Calculated properties

ωB97M-V/SMD//B3LYP-D4 with no outer waters predicts that aqueous [Ce(C3H3O4)(OH)(H2O)6]²⁺ (square antiprismatic, singlet, ligand bound by 1 carboxyl O, protonated at carboxyl O; ligand, in any protonation state: malonate) has a Ce-O(carboxyl) bond order (Wiberg) of 0.66, a WBO(Ce–OH) of 1.34, a smallest Ce–O(water) Wiberg bond index (WBI) of 0.33 and a max. WBI(Ce–OH2) of 0.42.